compound  case  functional  remark  E_f of the added O vs. O2 at 0 K (uncorrected) [eV]
shorted FeCAP made of (001)-oriented Pca21 Hf0.5Zr0.5O2 and Mo(110) electrodes  8-cation-plane film, ordered cation arrangement, bcc Mo electrodes strained in-plane to match the film, sharp interfaces, single domain, P referenced to the cubic fluorite phase and pointing up, O interstitial between cation planes 3 and 4 counted from the bottom, 1 per 79 Å², charge-neutral supercell  PBEsol with a finer k-mesh on r2SCAN+rVV10 geometries  not checked against measurements  1.29